At the rev-vdW-DF2 level, atomic Al adsorbed on Al-terminated θ-CuAl2(001) precovered with 10.9 Al per nm² (lateral cell area: 1.46 nm²) (remark: this method missed its lab check on clean surfaces; an adsorbed state may be short-lived) shows a formation energy (against Al(s)) of -0.09 eV and a change in adsorption energy from the clean surface (positive if weaker) of -0.15 eV.
According to DFT-r2SCAN, one added water molecule (whole or as two hydroxyls) in amorphous Ga-Zn oxide (Ga:Zn = 1:1) (at a site beside a void where it rests at charge 0 as two hydroxyls, with O bonded to Ga at 1.85 Å, Zn at 1.99 Å, Zn at 2.49 Å, and O bonded to Ga at 1.98 Å, Zn at 2.01 Å, Zn at 2.09 Å, Fermi level at the conduction band minimum, against water vapour) (remark: a learned potential made the glass; not checked against measurements, and a related check on crystals missed; without dispersion; one site in one model; includes a lasting rearrangement of the glass) has a formation energy (charge 0) of -1.02 eV.
According to optB88-vdW//rev-vdW-DF2, CNH on Si-terminated tetragonal MoSi₂(112) (remark: the same calculation in rev-vdW-DF2 missed its lab check) has a formation energy (against CH4(g), NH3(g) and H2(g)) of 1.88 eV.
At the HISS level, H_i at the Si₃N₄/Al₀.₂₅Ga₀.₇₅N interface for both polarities of Al₀.₂₅Ga₀.₇₅N (3.6 Å into the Al0.25Ga0.75N from interface 1, the metal face, (0001), of Al0.25Ga0.75N against Si3N4, bonded to 1 N at charge +1, bonded to 1 Al + 2 Ga at charge -1, Fermi level at the VBM of Al0.25Ga0.75N, against H2 molecules) (remark: one site in one model; its depth differs with its charge; not checked against measurements) shows a formation energy (charge -1) of 5.49 eV.
According to rev-vdW-DF2, Ta(CH3)2Cl2 adsorbed on Al-terminated Al3Ta(110) (remark: this method missed its lab check) has a formation energy (against Ta(s), CH4(g), HCl(g) and H2(g)) of -1.90 eV.
According to DFT-HSE06, the Cl_O defect in a-In-Ga-Zn-O with a cation ratio of In:Ga:Zn = 1:3:2 (O site originally coordinated by two Ga (1.84, 1.85 Å) and one Zn (1.99 Å), Fermi level at the CBM, referenced to ½Cl₂ and ½O₂) (remark: a learned potential made the glass; not checked against measurements; one site in one model; includes a lasting rearrangement of the glass) has a formation energy (charge -1) of 2.75 eV.
According to HISS, N on O's site in amorphous In-Ga-Zn oxide (In:Ga:Zn = 2:1:3) (at an O site originally bonded to Ga at 1.86 Å, Zn at 1.99 Å, Zn at 2.07 Å, In at 2.24 Å, Fermi level at the conduction band minimum, against ½N2 and ½O2) (remark: a learned potential made the glass; not checked against measurements, and a related check on crystals missed; one site in one model) has a formation energy (charge +1) of 6.49 eV and a formation energy (charge -1) of 3.16 eV.
At the optB88-vdW//rev-vdW-DF2 level, RuO(chd) adsorbed on Ru(10-15) (chd: 1,3-cyclohexadiene) (remark: the same calculation in rev-vdW-DF2 missed its lab check) shows a formation energy (against Ru(s), CH4(g), H2O(g) and H2(g)) of 3.67 eV.
At the DD-PBE0 level, interstitial Cl in amorphous Ga-Zn oxide (Ga:Zn = 1:5) (at a site where it rests at charge -1 as a chloride ion, with Cl bonded to Zn at 2.36 Å, Zn at 2.60 Å, Zn at 2.82 Å, Fermi level at the conduction band minimum, against ½Cl2) (remark: a learned potential made the glass; not checked against measurements; one site in one model) shows a formation energy (charge -1) of -1.37 eV.
According to RPBE//rev-vdW-DF2, CH₃CH(CH₃)O adsorbed on the Mo (110) facet (remark: the same calculation in rev-vdW-DF2 missed its lab check) has a formation energy (against CH4(g), H2O(g) and H2(g)) of 1.69 eV.
At the rev-vdW-DF2 level, C2H5 adsorbed on Al/Sc-terminated Al3Sc(111) precovered with 13.8 Al per nm² (1.16 nm² cell) (remark: this method missed its lab check on clean surfaces) shows a formation energy (against CH4(g) and H2(g)) of 1.06 eV and a change in adsorption energy from the clean surface (positive if weaker) of 0.13 eV.
According to DFT-r2SCAN, the Cl_O defect in a-In-Ga-Zn-O with a cation ratio of In:Ga:Zn = 2:3:1 (for E_F at the conduction band minimum and ½Cl₂ and ½O₂ reservoirs, at the oxygen site formerly bound to gallium at 1.87 and 2.04 Å and indium at 2.26 and 2.41 Å) (remark: a learned potential made the glass; not checked against measurements; one site in one model; may include the glass's own relaxation) has a formation energy (charge +1) of 1.84 eV.
According to DFT-HSE06, a single F-for-O substitution in a low-density model of amorphous InGaZnO₄ at 5.24 g/cm³ (O site originally coordinated by two Zn (1.86, 1.89 Å) and one In (2.05 Å), Fermi level at the CBM, referenced to ½F₂ and ½O₂) (remark: a learned potential made the glass; not checked against measurements; one site in one model; includes a lasting rearrangement of the glass) has a formation energy (charge -1) of 0.33 eV.
According to RPBE//rev-vdW-DF2, CHNH adsorbed on Ni/Si-terminated NiSi(111) (remark: the same calculation in rev-vdW-DF2 missed its lab check) has a formation energy (against CH4(g), NH3(g) and H2(g)) of 1.54 eV.
According to rev-vdW-DF2, CH₂CHCH adsorbed on the Co (0001) facet (remark: this method missed its lab check) has a formation energy (against CH4(g) and H2(g)) of 2.43 eV.
At the RPBE//rev-vdW-DF2 level, Ni(Me-amd) adsorbed on Ni-terminated δ-Ni2Si(100) (axes b < a < c) (Me-amd: N,N'-dimethylacetamidinate) (remark: the same calculation in rev-vdW-DF2 missed its lab check) shows a formation energy (against Ni(s), CH4(g), NH3(g) and H2(g)) of 4.76 eV.
At the RPBE//rev-vdW-DF2 level, NH₂NH* on Rh(111) at an acac precoverage of 1.3 nm⁻² (1.57 nm² cell, acac: acetylacetonate) (remark: the same calculation in rev-vdW-DF2 missed its lab check on clean surfaces) shows a formation energy (against NH3(g) and H2(g)) of 1.46 eV.
According to optB88-vdW//rev-vdW-DF2, BC on Al/Ir-terminated IrAl(110) (remark: the same calculation in rev-vdW-DF2 missed its lab check) has a formation energy (against BH3(g), CH4(g) and H2(g)) of 1.33 eV.
According to r2SCAN+rVV10//rev-vdW-DF2, HfCl₂ on Hf/N-terminated HfN(100) (remark: the same calculation in rev-vdW-DF2 missed its lab check) has a formation energy (against Hf(s), HCl(g) and H2(g)) of -4.69 eV.
According to r2SCAN+rVV10//rev-vdW-DF2, AlH(Me-amd)* on Cu(111) (Me-amd: N,N'-dimethylacetamidinate) (remark: the same calculation in rev-vdW-DF2 missed its lab check) has a formation energy (against Al(s), CH4(g), NH3(g) and H2(g)) of 2.72 eV.
At the optB88-vdW//rev-vdW-DF2 level, Mo(HN(CH3)2)(N(CH3)2)(NH) adsorbed on Mo/N-terminated β-Mo2N(001) (remark: the same calculation in rev-vdW-DF2 missed its lab check) shows a formation energy (against Mo(s), CH4(g), NH3(g) and H2(g)) of 1.15 eV.
At the HISS level, one added water molecule (whole or as two hydroxyls) in amorphous In-Ga-Zn oxide (In:Ga:Zn = 4:2:3) (at a site beside a void where it rests at charge 0 as two hydroxyls, with O bonded to Zn at 2.12 Å, In at 2.18 Å, In at 2.21 Å, and O bonded to In at 2.19 Å, In at 2.25 Å, In at 2.43 Å, Fermi level at the conduction band minimum, against water vapour) (remark: a learned potential made the glass; not checked against measurements, and a related check on crystals missed; without dispersion; one site in one model) shows a formation energy (charge 0) of -0.94 eV.
According to DFT-HSE06, Cl-doped amorphous In-Ga-O (one Cl_O, In:Ga = 1:5) (former O site (originally 3 × Ga at 1.91/2.06/2.07 Å, 1 × In at 2.33 Å), E_F at CB edge, vs. 1/2 Cl₂ and 1/2 O₂) (remark: a learned potential made the glass; not checked against measurements; one site in one model; includes a lasting rearrangement of the glass) has a formation energy (charge +1) of 2.09 eV and a formation energy (charge -1) of 3.59 eV.
At the r2SCAN+rVV10//rev-vdW-DF2 level, CH₃CHCH adspecies on the Si termination of Mo₃Si(110) (remark: the same calculation in rev-vdW-DF2 missed its lab check) shows a formation energy (against CH4(g) and H2(g)) of 2.56 eV.
According to DD-PBE0, the N_O defect in a-In-Ga-Zn-O with a cation ratio of In:Ga:Zn = 2:2:1 (n-type limit (E_F at the CBM), chemical potentials set by ½N₂ and ½O₂, original first shell of the O site: Ga at 1.89 Å, In at 2.08 and 2.09 Å) (remark: a learned potential made the glass; not checked against measurements, and a related check on crystals missed; one site in one model) has a formation energy (charge +1) of 4.98 eV and a formation energy (charge -1) of 3.01 eV.
According to rev-vdW-DF2, SiH₃SiH₂ on the Si-terminated IrSi(011) surface (axes b < a < c) (remark: this method missed its lab check; an adsorbate has partly split) has a formation energy (against SiH4(g) and H2(g)) of -2.03 eV.
According to HSE06 (relaxed in HSE06), the Cl_O defect in a-In-Ga-Zn-O with a cation ratio of In:Ga:Zn = 5:1:3 (O site, original bond lengths Zn–O 1.99 Å, In–O 2.08 Å, Zn–O 2.12 Å, In–O 2.19 Å, E_F at the CBM, referenced to ½Cl₂ and ½O₂) (remark: a learned potential made the glass; not checked against measurements; one site in one model; may include the glass's own relaxation; includes a lasting rearrangement of the glass) has a formation energy (charge -1) of 3.56 eV.
According to RPBE//rev-vdW-DF2, Pt(CH3)(cod) adsorbed on Si-terminated PtSi(011) (axes b < a < c) (cod: 1,5-cyclooctadiene) (remark: the same calculation in rev-vdW-DF2 missed its lab check) has a formation energy (against Pt(s), CH4(g) and H2(g)) of 9.69 eV.
According to r2SCAN+rVV10//rev-vdW-DF2, Zn(C₂H₅)₂F adsorbed on the W (110) facet (remark: the same calculation in rev-vdW-DF2 missed its lab check; an adsorbate has partly split; some starts fell apart, so it may be short-lived) has a formation energy (against Zn(s), CH4(g), HF(g) and H2(g)) of 0.87 eV.
According to optB88-vdW//rev-vdW-DF2, CH₂C(O)CHCC adspecies on the Si termination of CoSi₂(111) (remark: the same calculation in rev-vdW-DF2 missed its lab check) has a formation energy (against CH4(g), H2O(g) and H2(g)) of 6.46 eV.
According to DFT-r2SCAN, amorphous indium gallium oxide (In:Ga = 1:2 in atomic ratio) with interstitial fluorine (site of a twofold-coordinated fluoride anion at charge -1, F–Ga and F–In distances of 1.95 and 2.11 Å respectively, Fermi energy at the conduction band edge, with respect to ½F₂) (remark: a learned potential made the glass; not checked against measurements; one site in one model) has a formation energy (charge -1) of -3.62 eV.
At the DFT-HSE06 level, an O vacancy near the interface of amorphous ZrO2 on amorphous Al2O3 (0.5 Å into the amorphous Al2O3 from interface 2, at a site bonded to 2 Al + 1 Zr, Fermi level at the VBM of amorphous ZrO2, against O2 molecules) (remark: one site in one model; not checked against measurements) shows a formation energy (charge +1) of 2.36 eV and a formation energy (charge 0) of 5.48 eV.